Crystal	Space group	Method	Length of lattice vector a [angstrom]	c-axis lattice parameter [angstrom]	Crystallographic density D$_{x}$ [g/cm3]	avg. NN distance r$_{NN}$ [angstrom]	Closest atom–atom distance [angstrom]
CsLaTe$_{2}$	R$\bar{3}$m, rhombohedral	HSE06 hybrid DFT	4.757	26.71	5.016	3.405	3.256